First-principles data

r²SCAN+rVV10 gives CH4 on clean Rh(111) (1.01 intact molecules per nm²) a shortest H-Rh bond length between adsorbate and surface of 2.40 Å and a largest C-H bond length change, adsorbed minus free molecule of 0.012 Å.
rev-vdW-DF2 gives H2 on the mixed aluminum/rhodium-terminated RhAl (110) surface a minimum adsorbate–surface H–Rh distance of 1.70 Å and a H-H bond length of the adsorbed species of 0.94 Å.